BiScO$_{3}$ [R3c] (at a pressure of 5 GPa) was studied in DFT-PBEsol, where its polycrystalline shear modulus in the Voigt-Reuss-Hill approximation equals 54.34 GPa, its Young's modulus (Voigt–Reuss–Hill average) equals 144.4 GPa, its c$_{11}$ equals 255.0 GPa, its c$_{12}$ equals 155.3 GPa and its c$_{13}$ equals 87.65 GPa.

NaAgCl$_{2}$ [P3m1] was studied in MACE-MPA-0 (machine-learned potential), where its polycrystalline shear modulus in the Voigt-Reuss-Hill approximation equals 3.46 GPa, its Young's modulus (Voigt–Reuss–Hill average) equals 9.83 GPa, its c$_{11}$ equals 32.82 GPa, its c$_{12}$ equals 25.12 GPa, its c$_{13}$ equals 18.38 GPa and its c$_{33}$ equals 17.35 GPa.